Calculated properties

| Formula | Space group | Method | Remark | Calculated electronic band gap [eV] |
|---|---|---|---|---|
| Al4V2O11 | P-1 | HSE06 hybrid DFT | - | 3.79 |
| AlSiCN | P3m1, no. 156 | r2SCAN meta-GGA | - | 3.57 |
| bismuth telluride (BiTe2) | C2/m, no. 12 | HSE06 hybrid DFT | - | 0.70 |
| SmPN2 | Pmmn | GW (G0W0 from r²SCAN) | 4f levels left out | 2.24 |